Calculated properties

AgZn₂B [R3m]
functional: HISS
remark: doubtful: the k-mesh, or the interpolation on it, may be too coarse
mean density of states in a window of roughly ±0.2 eV centred on E_F: 0.267 states/eV per atom
mean Fermi velocity ⟨v_F⟩: 8.617 10⁵ m/s

In₂Ir [I4/mcm]
functional: r²SCAN
remark: doubtful
mean density of states in a window of roughly ±0.2 eV centred on E_F: 0.520 states/eV per atom

Au2CuIn [I4/mmm]
functional: LDA
mean density of states in a window of roughly ±0.2 eV centred on E_F: 0.282 states/eV per atom
mean Fermi velocity ⟨v_F⟩: 13.13 10⁵ m/s

InHfSc₂C [P4/mmm], +1.5% uniaxial strain along [110], other dimensions held
functional: vdW-DF-cx
mean density of states in a window of roughly ±0.2 eV centred on E_F: 0.413 states/eV per atom
energy relative to the unstrained structure: 2.849 meV atom⁻¹
uniaxial stress (tension positive): 3.279 GPa

tetra-auricupride (CuAu)
functional: optB88-vdW
mean density of states in a window of roughly ±0.2 eV centred on E_F: 0.298 states/eV per atom

Co₅Ta [Cmmm]
functional: optB88-vdW
mean density of states in a window of roughly ±0.2 eV centred on E_F: 1.102 states/eV per atom
near-E_F spin polarization: -42.72 %
maximum site-projected spin moment: 1.219 μB

SrLaZnIn [F-43m]
functional: MS-PBEl
mean density of states in a window of roughly ±0.2 eV centred on E_F: 0.602 states/eV per atom
mean Fermi velocity ⟨v_F⟩: 3.664 10⁵ m/s

Ti2V2CN3 [Cmmm]
functional: HSE
mean density of states in a window of roughly ±0.2 eV centred on E_F: 0.281 states/eV per atom

IrNi2InB [P4/mmm]
functional: vdW-DF-C09
mean density of states in a window of roughly ±0.2 eV centred on E_F: 0.526 states/eV per atom

NiMo₂Si₂ [P4/mbm]
functional: HSE
mean density of states in a window of roughly ±0.2 eV centred on E_F: 0.306 states/eV per atom
G_VRH: 105.1 GPa
Young's modulus (Voigt–Reuss–Hill average): 275.5 GPa
single-crystal elastic constant C11: 367.4 GPa
single-crystal elastic constant C12: 152.2 GPa
single-crystal elastic constant C13: 209.0 GPa

ZnNb₄C₂P [P-6m2]
functional: optB86b-vdW
mean density of states in a window of roughly ±0.2 eV centred on E_F: 0.318 states/eV per atom

Al₂CuPt₃ [P3m1], +2.4% biaxial strain in the (0001) plane
functional: LDA (VWN)
mean density of states in a window of roughly ±0.2 eV centred on E_F: 0.499 states/eV per atom

SnIn₂Au₂Sb [R3m]
functional: r2SCAN-L
mean density of states in a window of roughly ±0.2 eV centred on E_F: 0.367 states/eV per atom

tungsten phosphide [P6₃/mmc], started as wurtzite
functional: HSE
mean density of states in a window of roughly ±0.2 eV centred on E_F: 0.676 states/eV per atom
mean Fermi velocity ⟨v_F⟩: 4.780 10⁵ m/s

NbTa2Mo5 [I4/mmm]
functional: r2SCAN+SOC
mean density of states in a window of roughly ±0.2 eV centred on E_F: 0.475 states/eV per atom

PdFe₄Cr [F-43m]
functional: HSE
mean density of states in a window of roughly ±0.2 eV centred on E_F: 0.267 states/eV per atom
near-E_F spin polarization: 6.42 %
G_VRH: 66.83 GPa
Young's modulus (Voigt–Reuss–Hill average): 171.0 GPa
single-crystal elastic constant C11: 221.4 GPa
single-crystal elastic constant C12: 82.86 GPa

ZrLu₃ [Pm-3m]
functional: rSCAN
mean density of states in a window of roughly ±0.2 eV centred on E_F: 1.466 states/eV per atom

In₃CuCo [P3m1], +3% biaxial strain in the (11-20) plane
functional: GGA-PBEsol
mean density of states in a window of roughly ±0.2 eV centred on E_F: 0.395 states/eV per atom
ħω_p (directional average): 4.197 eV
⟨ρλ⟩ (orientational average): 16.65 10⁻¹⁶ Ω m²
energy relative to the unstrained structure: 15.97 meV atom⁻¹
average of the two in-plane principal stresses (tension taken as positive): 4.485 GPa

SnTiTe₄ [P3m1], +1.5% biaxial strain in the (0001) plane, other dimensions held
functional: TM
mean density of states in a window of roughly ±0.2 eV centred on E_F: 0.490 states/eV per atom

NiPd₂Ta [P4/mmm]
functional: LDA (VWN)
mean density of states in a window of roughly ±0.2 eV centred on E_F: 1.708 states/eV per atom
mean Fermi velocity ⟨v_F⟩: 1.838 10⁵ m/s
maximum site-projected spin moment: 0.000 μB

Re₂TaTi [Pmmm]
functional: GGA-PBEsol
mean density of states in a window of roughly ±0.2 eV centred on E_F: 0.511 states/eV per atom
mean Fermi velocity ⟨v_F⟩: 5.986 10⁵ m/s
G_VRH: 115.4 GPa
Young's modulus (Voigt–Reuss–Hill average): 303.7 GPa
ħω_p (directional average): 6.506 eV
⟨ρλ⟩ (orientational average): 8.924 10⁻¹⁶ Ω m²

ZrHfCa₂SbP₃ [Pm], -1% biaxial strain in the (001) plane
functional: r²SCAN
mean density of states in a window of roughly ±0.2 eV centred on E_F: 0.146 states/eV per atom
energy relative to the unstrained structure: 2.022 meV atom⁻¹
average of the two in-plane principal stresses (tension taken as positive): -1.438 GPa

V2Al [Cmcm], at 3 GPa
functional: r²SCAN
mean density of states in a window of roughly ±0.2 eV centred on E_F: 0.804 states/eV per atom

Al₂ZnW [I-4m2], -2% biaxial strain in the (001) plane
functional: r²SCAN
mean density of states in a window of roughly ±0.2 eV centred on E_F: 0.123 states/eV per atom
energy relative to the unstrained structure: 14.55 meV atom⁻¹
average of the two in-plane principal stresses (tension taken as positive): -8.404 GPa

Sc₂TeS [P6₃/mmc], on the lattice of Y2TeS
functional: HSE
mean density of states in a window of roughly ±0.2 eV centred on E_F: 0.306 states/eV per atom

Ir₃Pt₃GeSi₂ [P-62m]
functional: HSE
mean density of states in a window of roughly ±0.2 eV centred on E_F: 0.457 states/eV per atom

Nb₂Si [I4/mcm]
functional: optB86b-vdW
mean density of states in a window of roughly ±0.2 eV centred on E_F: 0.700 states/eV per atom

Al₄CuMo [I4/mmm]
functional: WC
mean density of states in a window of roughly ±0.2 eV centred on E_F: 0.158 states/eV per atom

Li₂ZrY [Fm-3m]
functional: r2SCAN+D3(BJ)-ATM
mean density of states in a window of roughly ±0.2 eV centred on E_F: 1.242 states/eV per atom
mean Fermi velocity ⟨v_F⟩: 2.457 10⁵ m/s

RuRh5 [Cmmm]
functional: LDA
mean density of states in a window of roughly ±0.2 eV centred on E_F: 1.136 states/eV per atom

In₃MgBa [I-4m2], -1% biaxial strain in the (001) plane
functional: GGA-PBEsol
mean density of states in a window of roughly ±0.2 eV centred on E_F: 0.309 states/eV per atom
energy relative to the unstrained structure: 1.338 meV atom⁻¹
average of the two in-plane principal stresses (tension taken as positive): -0.772 GPa

PtTe [Cmcm]
functional: r²SCAN
mean density of states in a window of roughly ±0.2 eV centred on E_F: 0.386 states/eV per atom
mean Fermi velocity ⟨v_F⟩: 8.549 10⁵ m/s
ħω_p (directional average): 6.212 eV
⟨ρλ⟩ (orientational average): 12.52 10⁻¹⁶ Ω m²